[harmonic transition-state theory on RPBE//rev-vdW-DF2] NH₃(ads) → NH₂(ads) + H(ads) on Mo(110) at a Br precoverage of 3.6 nm⁻², surface cell area 1.12 nm² (remark: any barrier to entering the layer is left out): log10 γ (reaction probability per gas-phase collision with the surface, no blocking by the layer, 300 °C) = -5.3
[harmonic transition-state theory on rev-vdW-DF2] F-transfer step from adsorbed AlHF₂ to the Ir(111) surface, AlHF₂* → AlHF* + F* (remark: this method missed its lab check on barriers; the barrier may be too low, as DFT didn't follow the whole path; the barrier may be far too high, as the path may not begin at the reactant's lowest pose): log10 of the reactive sticking coefficient at 300 °C = -4.0
[harmonic transition-state theory on RPBE//rev-vdW-DF2] the reaction Ru(acac)2(CO)2* → Ru(CH3C(O)CHC(CH2)O)(acac)(CO)2* + H* on Ru(0001) precovered with 15.7 Si per nm², 1.59 nm² cell, acac: acetylacetonate (remark: the search may have missed a lower arrangement of the layer; the barrier may be too low, as DFT didn't follow the whole path): log10 of the reactive sticking coefficient at 300 °C = -21.0
[harmonic transition-state theory on r2SCAN+rVV10//rev-vdW-DF2] reaction Cu(dmap)2* → Cu(CH3N(CH3)CH2C(CH3)O)(dmap)* + H* on Al-terminated θ-CuAl2(001) precovered with 15.9 Al per nm², 1.83 nm² cell, dmap: 1-dimethylamino-2-propoxide (remark: the same calculation in rev-vdW-DF2 missed its lab check on clean surfaces' barriers; may be too fast, as any rise to the separated fragments isn't counted): log10 of the reactive sticking coefficient at 300 °C = 0.0
[harmonic transition-state theory on r2SCAN+rVV10//rev-vdW-DF2] reaction Rh(cod)(Cp)* → Rh(Cp)* + cod* on Rh(111) precovered with 5.1 O per nm², 1.57 nm² cell, cod: 1,5-cyclooctadiene (remark: the same calculation in rev-vdW-DF2 missed its lab check on clean surfaces' barriers; any barrier to entering the layer is left out; DFT didn't follow the whole path; the slab's lower magnetic state isn't used; may be too fast, as any rise to the separated fragments isn't counted): log10 γ (reaction probability per gas-phase collision with the surface, no blocking by the layer, 300 °C) = -4.3
[harmonic transition-state theory on RPBE//rev-vdW-DF2] cleavage of iodine from surface-bound SiI₄, with SiI₃ and I both staying adsorbed, on TaSi₂(101̄2) terminated by silicon (remark: it probably has a faster way to split): log10 of the reactive sticking coefficient at 300 °C = -9.0
[harmonic transition-state theory on optB88-vdW//rev-vdW-DF2] reaction Al(EtCp)I2* → AlI2* + (EtCp)* on Al/Co-terminated CoAl(110) (remark: the same calculation in rev-vdW-DF2 missed its lab check on barriers; the program warned about an electronic state; the barrier may be far too high, as the path may not begin at the reactant's lowest pose): log10 of the reactive sticking coefficient at 300 °C = 0.0
[harmonic transition-state theory on RPBE//rev-vdW-DF2] reaction Ti(N(CH3)2)4* → Ti(CH3NCH2)(N(CH3)2)3* + H* on Si-terminated C54-TiSi2(111) precovered with 8.8 Si per nm², surface cell area 1.82 nm² (remark: the barrier may be far too high, as the path may not begin at the reactant's lowest pose; the search may have missed a lower arrangement of the layer; may be too fast, as any rise to the separated fragments isn't counted): log10 of the reactive sticking coefficient at 300 °C = -16.7
[harmonic transition-state theory on optB88-vdW//rev-vdW-DF2] reaction Ni(acac)2* → Ni(acac)* + acac* on Al/Ni-terminated NiAl(110) precovered with 12.2 Al per nm², 1.64 nm² cell, acac: acetylacetonate (remark: the same calculation in rev-vdW-DF2 missed its lab check on clean surfaces' barriers; the barrier may be far too high, as the path may not begin at the reactant's lowest pose; the saddle has no imaginary mode on a rigid slab; the saddle is mainly another motion than the bond's breaking; may be too fast, as any rise to the separated fragments isn't counted): log10 of the reactive sticking coefficient at 300 °C = 0.0
[harmonic transition-state theory on r2SCAN+rVV10//rev-vdW-DF2] F loss from SiF₃CH₃* to give SiF₂CH₃* and F* on the Si-terminated (112) facet of tetragonal-phase MoSi₂ already covered by 14.5 F adatoms per nm², surface cell area 1.24 nm² (remark: the same calculation in rev-vdW-DF2 missed its lab check on clean surfaces' barriers; the layer has a lower arrangement that the search missed; the surface itself rearranges; counts from the reactant's rearranged layer; the top may be too high, as its layer is in a higher form than the reactant's; may include a further rebuilding of the surface): log10 γ (reaction probability per gas-phase collision with the surface, no blocking by the layer, 300 °C) = -22.5
[harmonic transition-state theory on r2SCAN+rVV10//rev-vdW-DF2] surface dissociation step AlH₂Cl* + * → AlH₂* + Cl* on Al/Ir-terminated IrAl(110) (remark: the same calculation in rev-vdW-DF2 missed its lab check on barriers): log10 of the reactive sticking coefficient at 300 °C = 0.0